1. monoclinic CsW2O6F in C2, #5: r²SCAN+rVV10 calculated minimum direct energy gap 3.11 eV